| crystal | space group | theory | cell parameter a [angstrom] | c-axis lattice parameter [angstrom] |
|---|---|---|---|---|
| Ca5Bi3 | P63/mcm | r²SCAN | 9.211 | 7.105 |